Simulation summary

gas-phase dissociation AlEtCl⁻ → AlEt + Cl⁻; ωB97M-V//ωB97X-D3(BJ) (remark: not checked against measurements); fragmentation energy at 0 K 1.60 eV
reaction MoF6(g) + B2H6(g) → Mo(s) + 2 BF3(g) + 3 H2(g); ωB97M(2) with measured sublimation enthalpies (remark: the same calculation in ωB97M-V missed its lab check); 298 K reaction enthalpy -6.88 eV
Si0.5Ge0.5(100)-(2×1):Cl surface (one Cl on each dimer atom) with 13.1 O per nm² then adsorbed, removal of one surface atom as SiO(g), 1.23 nm² cell; HSE06//r2SCAN+rVV10 (remark: not checked against measurements; a rebuilt layer, which a real surface needn't reach; an upper bound; one random arrangement of the alloy); removal energy at the easiest site found, with any ligands taken from the surface 5.05 eV
clean Cu(111) surface, hydridodimethylaluminium adsorbed, 0.88 nm² cell, gas at 10 Pa; transition-state theory on optB88-vdW//r2SCAN+rVV10 (remark: not checked against measurements); log10 of the equilibrium site occupancy (fraction of sites) by the intact molecule at 250 °C, neglecting reactions -0.2